First-principles data

GGA-PBEsol predicts that a lone Ga ad-atom on Ru(101̄0) has a distance to the closest Ru atom at the transition state for the easiest surface hop of 2.39 Å, an elevation above the unadsorbed surface's outermost atom at the activated state of the easiest hop of 1.57 Å, a Bader charge at the saddle point of the lowest-barrier hop of 0.24 e and a size of the adatom's Hirshfeld spin moment at the activated state of the easiest hop of 0.00 Bohr magnetons.